Calculated properties

We ran r²SCAN+rVV10 on ordered GaSb0.75As0.25 in P-43m and found that its volume is 27 Å^3/atom.